Simulation summary

The ligand transfer F* + Hacac → acac* + HF, which hands acac to a top Si atom (originally bonded to 3 O and 1 F) on α-cristobalite SiO2(101) slab with a surface concentration of 4.9 F atoms per nm² (1.63 nm² cell) was studied in r2SCAN+rVV10, where its O-Si separation at the saddle point (bond formed in the reaction) equals 1.66 Å, its H-F separation at the saddle point (bond formed in the reaction) equals 1.10 Å, its H-O separation at the saddle point (bond broken in the reaction) equals 1.24 Å, its F-Si separation at the saddle point (bond broken in the reaction) equals 2.15 Å and its lower bound on the imaginary frequency of the first-order saddle point equals 179 1/cm. Within r2SCAN+rVV10, the reaction H2O(g) → OH* + H* (dissociative adsorption) at neighbouring atoms of two dimers in one row (bare Si and bare Si) on H/Si(001)-(2×1), H-covered everywhere but the reaction site (2.36 nm² cell) is found to have a d(O–Si) at the TS (bond formed) of 1.84 Å, a d(H–Si) at the TS (bond formed) of 2.02 Å, a TS bond length of the O–H bond that is cleaved of 1.16 Å and a minimum possible magnitude of the imaginary frequency at the saddle point of 686 1/cm. The reaction RuO4 → RuO4* (in which the surface's N-Si bond parts) on F/NH-terminated amorphous Si3N4 (4.3 F nm⁻², 4.3 NH nm⁻²) (1.16 nm² cell) was studied in r2SCAN+rVV10 (remark: one patch of a glass that a learned potential made; the slab has a lower form), where its dTS(O–Si) of the bond formed in the reaction equals 1.96 Å, its dTS(N–Si) of the bond cleaved in the reaction equals 2.31 Å and its lower limit on the imaginary-mode wavenumber at the TS equals 309 1/cm.